Crystal  Symmetry  Functional  Result
EuPbTi2O6  P4/mmm  DFT-PBEsol  ρ_calc 7.712 g/cm^3; mean NN distance 2.102 Å; lattice parameter a 3.898 Å; lattice constant c 7.806 Å; average Pb-site bond length (12 nearest neighbors) 2.798 Å
WMoSi  P3m1, No. 156  DFT-PBEsol  ρ_calc 11.53 g/cm^3; mean NN distance 2.618 Å; lattice parameter a 2.856 Å; lattice constant c 6.276 Å; average Si-site bond length (6 nearest neighbors) 2.622 Å